Computed values

La2GaNiO6 (R-3) by DFT-PBEsol → average volume per atom 11.4 Å³/atom